Computed values

amorphous InGaZnO4, O atom (bonded to 3 In and 1 Ga; 3.70 Å from the defect) at interstitial H (charge -1; as a hydroxyl; nearest metals Ga at 2.4 Å, Ga at 2.5 Å, Ga at 2.7 Å, In at 2.8 Å and Ga at 2.9 Å); r2SCAN meta-GGA (remark: such values missed their lab check; a learned potential made the glass; it may ionize in a larger cell; metals trap two of the electrons, and in HSE06 such forms are almost never as stable as charge +1); ¹⁷O QCC (C_Q) -2.48 MHz; electric-field-gradient (EFG) asymmetry η 0.37